First-principles data

When a free-standing 2D crystal of HfTaTe4 (P2/m, #10) (1-layer) is calculated with rev-vdW-DF2, the heat of formation is -0.4 eV/atom.
When RbO3Br (R3m, #160) is calculated with r²SCAN, the heat of formation is -0.7 eV/atom. Measurements on it find a formation enthalpy of -367.3 kJ/mol.
We ran MACE-MPA-0 (machine-learned potential) on HfZrV2S8 (P1, #1) and found that its heat of formation is -1.0 eV/atom.
When rhombohedral trinickel disulfide is calculated with PET-OMat-S (machine-learned potential), the heat of formation is -0.4 eV/atom. Measurements on it find a formation enthalpy of -216.3 kJ/mol (heazlewoodite, 298.15 K).
We ran rSCAN on NiAg3 (Pm-3m, #221) (remark: doubtful: it includes the strain energy of another functional's geometry) and found that its heat of formation is 0.2 eV/atom.
When In3GaPSb3 (Cm, #8) is calculated with PBE (remark: doubtful: it includes the strain energy of another functional's geometry), the heat of formation is -0.1 eV/atom.
We ran r²SCAN on CaAsP2 (C2/m, #12) and found that its heat of formation is -0.7 eV/atom.
We ran r²SCAN+SOC on RhPt (P4/mmm, #123) (remark: doubtful: it includes the strain energy of another functional's geometry) and found that its heat of formation is 0.0 eV/atom.
We ran MACE-MPA-0 (machine-learned potential) on Hf3As2S3 (P-62m) and found that its heat of formation is -1.1 eV/atom.
We ran PBE+D3 on GeSi3O8 (P3) (remark: doubtful: it includes the strain energy of another functional's geometry) and found that its heat of formation is -2.5 eV/atom.
We ran PBEsol on TaVO5 (P2_1/m, #11) and found that its heat of formation is -2.6 eV/atom.
When Sn3Se2S4 (P-1, #2) is calculated with MACE-MPA-0+D3(BJ) (machine-learned potential), the heat of formation is -0.5 eV/atom.
When a free-standing 2D crystal of nickel metavanadate (C2/m, #12) (1-layer) is calculated with rev-vdW-DF2, the heat of formation is -2.1 eV/atom.
We ran PBE on InGa4As5 (Imm2, #44) and found that its heat of formation is -0.3 eV/atom.
We ran r²SCAN on ZrTaIr2Si2 (Pmn2_1, #31) and found that its heat of formation is -1.0 eV/atom.
When Pt3NiSi4 (Cm, #8) is calculated with r²SCAN, the heat of formation is -0.6 eV/atom.